Simulation summary

Cd2Mn3O8 in C2/m, (110) slab, 5.0 Å film by HISS (remark: not the ground state) -> highest spin moment of any atom 2.848 Bohr magnetons
AgInBi in F-43m, (110) slab, 4.8 Å film by PET-OMAD-S (machine-learned potential) -> specific surface energy 0.50 J m-2